Simulation summary

formula & symmetry & case & observed & theory & remark & net moment [μB per atom] \\
\hline
orthorhombic MgTi$_{2}$Pt$_{2}$ & Immm, no. 71 & - & - & PBEsol+SOC & - & 0.17 \\
orthorhombic MnGa & Cmcm, no. 63 & [100]–[010] shear strain: +2.4% & - & TM & - & 1.53 \\
CoCu3 & C2/m & - & - & PBEsol & - & 0.37 \\
CrPb4 & Im-3m & - & - & GAM & not the ground state & 0.76 \\
Ba4Mn4Sn3Ge & I4mm & - & - & LDA & not the ground state & 1.18 \\
AlB2-type manganese diboride & - & - & saturation moment per atom = 0.0633 μB (AlB2 type) & OFR2 & - & 0.00 \\
rhombohedral CuZnSn$_{2}$O$_{6}$ & R3, no. 146 & - & - & PBEsol & - & 0.10 \\
Co10TiAl & Imm2 & - & - & BLYP & doubtful & 0.98 \\
tetragonal GdOH & P4/nmm, no. 129 & - & - & DD-RSH-CAM & - & 2.33 \\
hexagonal MoCu$_{2}$Al & P6$_{3}$/mmc, no. 194 & - & - & LDA (VWN) & - & 0.03 \\
Zr2TiFe3 & R-3m & - & - & PBEsol+SOC & doubtful: the result may owe much to the strain of another method's geometry & 0.52 \\
ScTiAu2 & P4/mmm & - & - & v2-sregTM & - & 0.33 \\